Simulation summary

SrCa5O6 (C2/m, No. 12), (131) surface by the study of adsorption in HSE06+D4 (starting from r2SCAN's structures) -> F adsorption energy (HSE06+D4) 1.057 eV
B1 CaO, (100) surface by the study of adsorption in HSE06+D4 (starting from r2SCAN's structures) -> F adsorption energy (HSE06+D4) 1.119 eV
hexagonal YInO3 (P63cm, No. 185), (11-20) surface by the study of adsorption in HSE06+D4 (starting from r2SCAN's structures) -> F adsorption energy (HSE06+D4) 1.031 eV
SrCa3O4 (Cmmm, No. 65), (021) surface by the study of adsorption in HSE06+D4 (starting from r2SCAN's structures) -> F adsorption energy (HSE06+D4) 0.932 eV
GaO (Imm2), (110) surface by the study of adsorption in HSE06+D4 (starting from r2SCAN's structures) -> F adsorption energy (HSE06+D4) 0.533 eV
Ba3Y2O6 (I4/mmm, No. 139), (101) surface by the study of adsorption in HSE06+D4 (starting from r2SCAN's structures) -> F adsorption energy (HSE06+D4) 0.363 eV
Ca2Zr3O8 (C2/m, No. 12), (100) surface by the study of adsorption in HSE06+D4 (starting from r2SCAN's structures) -> F adsorption energy (HSE06+D4) 1.93 eV
Ba3Hf2O7 (I4/mmm, No. 139), (001) surface by the study of adsorption in HSE06+D4 (starting from r2SCAN's structures) -> F adsorption energy (HSE06+D4) 0.893 eV
SrSc2O4 (Cmcm), (001) surface by the study of adsorption in HSE06+D4 (starting from r2SCAN's structures) -> F adsorption energy (HSE06+D4) -0.045 eV
MgCdO2 (R-3m, No. 166), (10-14) surface by the study of adsorption in HSE06+D4 (starting from r2SCAN's structures) -> F adsorption energy (HSE06+D4) 1.722 eV
pyrochlore La2Hf2O7 (Fd-3m, No. 227), (110) surface by the study of adsorption in HSE06+D4 (starting from r2SCAN's structures) -> F adsorption energy (HSE06+D4) -1.717 eV